DFT-r2SCAN predicts that V3Si deposited on GaAs(110) has an interfacial energy of 1.06 J/m^2.
r2SCAN+rVV10 with HSE06 band edges predicts that tetragonal InGaAs2(100) [zincblende (110)] with a trigonal BaMg2Sb2(0001) overlayer has a valence-band edge of BaMg2Sb2 above that of InGaAs2 of 0.00 eV and a conduction-band edge of BaMg2Sb2 above that of InGaAs2 of 0.61 eV.
r2SCAN+rVV10 predicts that cubic LaNi2(111)/hexagonal Ti(0001) has a work of separation of 3.04 J/m^2, a shortest interatomic distance across the interface of 2.63 Å and a work function difference (LaNi2 minus Ti) of -1.28 eV.
r2SCAN+rVV10 gives cubic Li2Te(110)/tetragonal CuInSe2(110) a work of separation of 0.40 J/m^2, a shortest interatomic distance across the interface of 2.66 Å and an interface dipole of -0.67 eV.
r2SCAN+rVV10 predicts that cubic Si(111)/monoclinic Nb2O5(111) has a shortest interatomic distance across the interface of 1.66 Å.
r2SCAN with hybrid band edges gives the a-Si0.8Ti0.2O1.22N0.52/4H-SiC heterojunction (remark: a learned potential made the glass; this method failed a lab check: barrier for electrons) a conduction band discontinuity (Si0.8Ti0.2O1.22N0.52 relative to 4H-SiC) of 0.90 eV.
r2SCAN+rVV10 gives bilayer MgB2Se6 (remark: this method failed a lab check: work of separation) a work of separation of 0.261 J/m^2.
r2SCAN+rVV10 predicts that the Bi2Se3 monolayer/Ru(10-11) interface (remark: the sheet didn't stay whole) has a work of adhesion W_adh for rigid separation of 3.621 J/m^2, an interlayer distance of 1.757 Å, a WF of the contact of 5.068 eV and a shift of the vacuum level caused by the 2D overlayer of -0.142 eV.
r2SCAN+rVV10 gives orthorhombic SrSnO3(001)/orthorhombic Sr2Ta2O7(010) a work of separation of 1.14 J/m^2, a shortest interatomic distance across the interface of 2.40 Å and an interface dipole of 0.14 eV.
r2SCAN+rVV10 predicts that Fm-3m YSb(100) on P63/mmc WSe2(0001) has a shortest interatomic distance across the interface of 3.47 Å and an interface dipole of 0.07 eV.
HSE06+SOC gives the interface of In0.625Al0.3125Ga0.0625Sb with In0.75Al0.25As0.125Sb0.875, strained to In0.8125Ga0.1875Sb (001) a conduction-band edge of In0.75Al0.25As0.125Sb0.875 above that of In0.625Al0.3125Ga0.0625Sb of -0.191 eV, a valence-band edge of In0.625Al0.3125Ga0.0625Sb above that of In0.75Al0.25As0.125Sb0.875 of 0.009 eV, a calculated Eg(In0.625Al0.3125Ga0.0625Sb) of 0.528 eV and a calculated Eg(In0.75Al0.25As0.125Sb0.875) of 0.346 eV.
r2SCAN with HSE06 band edges predicts that Cu2Sb deposited on SiGe(110) (remark: this method failed its lab check) has an n-type Schottky barrier of 0.79 eV and a p-type Schottky barrier of 0.25 eV.
r2SCAN+rVV10 gives hexagonal YSi2(10-11)/cubic ThSe(100) a work of separation of 1.22 J/m^2, a shortest interatomic distance across the interface of 2.93 Å and a work function difference (YSi2 minus ThSe) of 1.46 eV.
r2SCAN+rVV10 gives Ba(110) deposited on Ta-terminated CuAl2-type Ta2B(001) a work of separation of 1.94 J/m^2, an adhesion energy Wad (capped at twice the metal's surface energy) of 0.80 J/m^2, an equilibrium contact angle of 0 deg and an interfacial distance of 3.14 Å.
r2SCAN+rVV10 gives Pm-3m TbMg(100) on Pbam PbZrO3(001) (remark: this method failed a lab check: work of separation) a work of separation of 2.04 J/m^2.
r2SCAN+rVV10 predicts that P21/c MoO2(10-1) on C2/m NbTe2(20-1) has a work of separation of 0.29 J/m^2, a shortest interatomic distance across the interface of 3.08 Å and a work function difference (MoO2 minus NbTe2) of 1.10 eV.
r2SCAN+rVV10 gives hexagonal WS2(0001)/orthorhombic PdF4(100) a work of separation of 0.68 J/m^2, a shortest interatomic distance across the interface of 2.66 Å and an interface dipole of -4.74 eV.
r2SCAN+rVV10 with HSE06 band edges predicts that the cubic ScAl3(110)/cubic SiGe(110) interface (remark: this method failed a lab check: a barrier's change between two metals on one substrate) has an n-type Schottky barrier of 0.85 eV and a p-type Schottky barrier of 0.16 eV.
r2SCAN+rVV10 predicts that Fm-3m NbC(100) on Ibam Ba2ZnBi2(010) has a shortest interatomic distance across the interface of 3.12 Å and an interface dipole of 0.87 eV.
a dielectric-dependent hybrid+SOC predicts that the interface of Ba0.5Pb0.5SnO3 with SrHfO3, strained to KTaO3 (001) (remark: this method failed a lab check: barrier for electrons) has a conduction-band edge of SrHfO3 above that of Ba0.5Pb0.5SnO3 of 2.526 eV.
r2SCAN+rVV10 predicts that Pnma YF3(010) on F-43m GaSb(110) has a work of separation of 0.28 J/m^2, a shortest interatomic distance across the interface of 2.93 Å and an interface dipole of 0.11 eV.
r2SCAN+rVV10 predicts that tetragonal CdZnTe2(100) [zincblende (110)]/tetragonal Zr3GeO8(101) has a work of separation of 0.86 J/m^2, a shortest interatomic distance across the interface of 1.95 Å and an interface dipole of 1.18 eV.
r2SCAN+rVV10 with HSE06 band edges predicts that orthorhombic GdGaO3(110) with an orthorhombic PbO(100) overlayer (remark: 4f levels left out) has a valence-band edge of PbO above that of GdGaO3 of 1.67 eV and a conduction-band edge of PbO above that of GdGaO3 of -1.25 eV.
DFT-r2SCAN gives HfSi deposited on ZnS(001) an interfacial energy of -0.22 J/m^2.